Simulation summary

Formula	System	Method	Remark	Harmonic wavenumber of the band's lowest mode [cm-1]	Harmonic wavenumber of the band's highest mode [cm-1]	Harmonic wavenumber (as seen by a field normal to the surface) [cm-1]	Harmonic wavenumber (as seen by a field parallel to the surface) [cm-1]
amorphous SiO$_2$ slab bearing 4.1 OH per square nanometer of surface	band of the antisymmetric deformation of CH3 bonded to C (mixed with the scissor of CH2 bonded to C and N; 3 modes per cell) at the reacting site after the step (O)2Hf(NEtMe)2* + H2O → (O)2Hf(NEtMe)(OH)* + HNEtMe (earlier: Hf(NEtMe)4 binds at O-H and loses NEtMe as HNEtMe, then the grafted group loses NEtMe as HNEtMe to another O-H), lateral cell size 1.5 nm²	r²SCAN+rVV10	such values missed their lab check in r2SCAN+rVV10; one small patch, and a learned potential made the glass; the product may have lower forms	1469	1494	1477	1484